Calculated properties

## bilayer of MoSiGeN4 (N-Ge-N-Mo-N-Si-N from the bottom) on WSi2N4 in AbBcBbA CaAbAaC stacking, stacking listed bottom to top, anions in uppercase, layers strained to a common in-plane lattice constant
DFT-LDA results
remark: not checked against measurements
energy referenced to the AbBcBbA BcCaCcB stacking configuration: 5.58 meV per unit cell
interlayer separation measured between the facing planes of atoms: 2.954 Å
electrostatic potential jump from the vacuum below to the vacuum above: 465.5 mV
in-plane rigid-layer mode frequency: 14.1 cm^-1
interlayer breathing frequency ω_LB in the rigid-layer model: 24.6 cm^-1

## a bilayer of WSiGeN4 (N-Si-N-W-N-Ge-N from the bottom) on WSi2N4 midway between AbBcBbA BcCaCcB and AbBcBbA CaAbAaC stacking, sites lettered from the bottom, anions in capitals, strained to a common lattice
DFT-LDA results
remark: not checked against measurements
energy referenced to the AbBcBbA BcCaCcB stacking configuration: 10.85 meV per unit cell
interlayer separation measured between the facing planes of atoms: 3.104 Å
electrostatic potential jump from the vacuum below to the vacuum above: -537.6 mV